DFT results

tetragonal La8Rh5Ag (space group I-4, #82), Rh-site Pd (site 2 of 2), substitution level 1/10
functional: r2SCAN+SOC
DOS near E_F (about ±0.4 eV): 0.680 states/eV per atom